Task: estimate the DFT (r2SCAN) result for Hf3Zr2Ge3 (P63/mcm, No. 193).
Answer: plasma frequency 2.86 eV, rms Fermi velocity 3.87 ×10⁵ m/s, resistivity times mean free path 24.9 ×10⁻¹⁶ Ω m², lowest plasma frequency 2.52 eV, highest plasma frequency 3.44 eV and resistivity times mean free path along best axis 18.5 ×10⁻¹⁶ Ω m²

Task: estimate the r²SCAN+rVV10 result for La6Ga2NF (Fm-3m, No. 225).
Answer: plasma frequency 3.35 eV, rms Fermi velocity 4.50 ×10⁵ m/s and resistivity times mean free path 20.7 ×10⁻¹⁶ Ω m²

Q: What does r²SCAN+rVV10 give for Ba2RhAuN (P4/mmm)?
A: The plasma frequency is 4.37 eV, the rms Fermi velocity is 6.75 ×10⁵ m/s, the resistivity times mean free path is 17.9 ×10⁻¹⁶ Ω m², the lowest plasma frequency is 3.30 eV, the highest plasma frequency is 5.96 eV and the resistivity times mean free path along best axis is 10.4 ×10⁻¹⁶ Ω m².

Task: estimate the DFT (r2SCAN) result for La2Pd4Pt2Ge (I4/mmm, No. 139).
Answer: plasma frequency 2.27 eV, rms Fermi velocity 3.36 ×10⁵ m/s, resistivity times mean free path 38.4 ×10⁻¹⁶ Ω m², lowest plasma frequency 2.02 eV, highest plasma frequency 2.71 eV and resistivity times mean free path along best axis 27.8 ×10⁻¹⁶ Ω m²